harmonic transition-state theory on r2SCAN+rVV10//rev-vdW-DF2 run on reaction Ti(cyclo[CCHCHCHCH])(CH3)2(Cp)* → Ti(CH3)2(Cp)* + cyclo[CCHCHCHCH]* on Al-terminated Al3Ti(110) (remark: the same calculation in rev-vdW-DF2 missed its lab check on barriers; may include the slab's own magnetism; the barrier may be too low, as DFT didn't follow the whole path) finished: log10 of the backward rate constant in s⁻¹ (300 °C, per site at unit coverages) = 4.0
harmonic transition-state theory on rev-vdW-DF2 run on surface step BHOC(CH3)(CHC(CH3)(O))* → BOC(CH3)(CHC(CH3)(O))* + H* on the Rh(111) surface (remark: this method missed its lab check on barriers) finished: log10 of the backward rate constant in s⁻¹ (300 °C, per site at unit coverages) = 10.6
harmonic transition-state theory on RPBE//rev-vdW-DF2 run on splitting of chemisorbed CH3O into adsorbed CH3 and an oxygen adatom on Si-terminated NbSi2(10-12) (remark: the surface itself rearranges; a structure isn't fully relaxed) finished: log10 of the backward rate constant in s⁻¹ (300 °C, per site at unit coverages) = -8.2
harmonic transition-state theory on RPBE//rev-vdW-DF2 run on surface reaction NH3_ads → NH2_ads + H_ads on Mo(110) with 12.5 × 10¹⁴ cm⁻² of preadsorbed CO, in-plane cell area 1.12 nm² (remark: the products may have a lower form, or attract) finished: log10 of the backward rate constant in s⁻¹ (300 °C, per site at unit coverages) = 6.0